compound, system, method, remark, result
α-cristobalite SiO2(101) with 2.4 OSiMe3 and 2.4 OH per nm², "O atom (in O3; bonded to 2 O) of reacted O3 (turned into CH3O3 (with CH3 from the slab, on Si)), coverage 0.61 per nm²", r²SCAN ΔSCF on r²SCAN+rVV10 geometries, "its lab check passed, but had no case like this; one of several forms of this termination; other products may be lower; less sure, as electrons probably drifted into a level that the hole pulls down", "O 1s binding energy (referenced to the vacuum level of the adsorbate-free surface, calibrated to one measured line) 539.83 eV; O 1s chemical shift referenced to the substrate's own O 1s line 2.57 eV; core-hole screening contribution to the O 1s BE shift relative to the substrate signal -0.50 eV"
"InGaZnO4 (amorphous, quench rate = 270 K/ps)", "O atom (bonded to 2 In and 2 Zn at 1.97 to 2.20 Å), defect-free, melt-quenched sample 5", HSE06 on r²SCAN geometries, such values missed their lab check; a learned potential made the glass, ¹⁷O quadrupole coupling C_Q (eQV_zz/h) -2.69 MHz